Simulation summary

wurtzite ZnO (+4.5% [1-100]/[11-20] shear strain) was studied in DD-r²SCANH, where its calculated band gap Eg equals 3.22 eV. Measurements on unstrained ZnO (P63mc) find a band gap of 3.2 eV (300 K).